{"formula": "Rh5Ni2", "sg": "#139", "case": "Ni_Rh^{0} center (site 3 of 3), 35-atom cell", "xc": "r2SCAN", "density of states within about 0.4 eV of the Fermi level [states/eV per atom]": 1.282, "spin polarisation near the Fermi level [%]": -18.27, "net spin moment of the cell [μB]": 16.45, "largest spin moment on one atom [μB]": 0.934}
{"formula": "Na2CdSTe", "sg": "#156", "case": "(11-20) surface plane, 11.4 Å film", "xc": "r2SCAN+SOC", "ionization energy [eV]": 4.79}
{"formula": "Lu2O2Se", "sg": "P63/mmc", "case": "neutral Lu interstitial, 30-atom cell, from the pure elements", "xc": "r2SCAN", "remark": "doubtful", "formation energy [eV]": 5.39}
{"formula": "BeZnGe2As4", "sg": "#82", "case": "(100) surface plane, 13.8 Å film", "xc": "HSE06", "calculated smallest direct gap [eV]": 1.486}
{"formula": "TiPtAu", "sg": "P4/nmm", "xc": "r2SCAN+rVV10", "formation energy [eV per atom]": -0.79}
{"formula": "NiAl", "sg": "P-3m1", "xc": "r2SCAN", "lattice constant a [Å]": 2.678, "lattice constant c [Å]": 12.31}
{"formula": "MgCd6HgTe8", "sg": "#1", "case": "V_Cd^{0} center (site 2 of 6), 32-atom cell", "xc": "r2SCAN", "calculated widest gap near the Fermi level [eV]": 1.059, "calculated gap between filled and empty levels [eV]": 0.000}
{"formula": "Ba2NiCu", "sg": "#160", "case": "(11-20) surface plane, 4.3 Å film", "xc": "PBEsol", "work function [eV]": 2.59}
{"formula": "Ta3Ru2Al", "sg": "P4/mmm", "case": "(110) surface, 6.3 Å film", "xc": "PBEsol", "surface energy [J/m²]": 2.37}
{"formula": "Li2BrI", "sg": "#122", "case": "(110) surface plane, 4.3 Å film", "xc": "r2SCAN+D4", "ionization energy [eV]": 7.21}
{"formula": "Co20Al3B6", "sg": "#225", "case": "Br_B center, 1 in 6", "xc": "HSE06", "density of states within about 0.4 eV of the Fermi level [states/eV per atom]": 0.261, "spin polarisation near the Fermi level [%]": -24.25, "largest spin moment on one atom [μB]": 1.825}
{"formula": "Ni8BC3", "sg": "P422", "xc": "r2SCAN", "density of states within about 0.4 eV of the Fermi level [states/eV per atom]": 0.505}